Within r2SCAN, tetragonal NaPdH2 (P4/mmm, #123) is found to have a size of the Pd NMR quadrupolar coupling CQ of 148 MHz, a highest NQR transition frequency for Pd of 44.4 MHz, a principal component of the electric field gradient at the hydrogen site of 0.89 ×10²¹ V/m², an asymmetry parameter of the electric field gradient at H of 0.03, a size of the H NMR quadrupolar coupling CQ of 0.062 MHz and a highest NQR transition frequency for H of 0.047 MHz. Within r2SCAN, hexagonal HoPdIn (P-62m, #189) is found to have an imaginary part of the dielectric constant due to interband transitions at 0.5 eV of 32, an imaginary part of the dielectric constant due to interband transitions at 0.75 eV of 27, an imaginary part of the dielectric constant due to interband transitions at 1 eV of 28, an imaginary part of the dielectric constant due to interband transitions at 1.25 eV of 31, an imaginary part of the dielectric constant due to interband transitions at 1.5 eV of 18 and an imaginary part of the dielectric constant due to interband transitions at 2 eV of 14. Within HSE06, rhombohedral Pu3AsO3 (R-3, #148) is found to have a calculated smallest direct band-gap energy Eg,dir of 0.44 eV. orthorhombic YPt2Al5 (Immm, #71) was studied in r2SCAN, where its volume equals 17.8 Å^3/atom.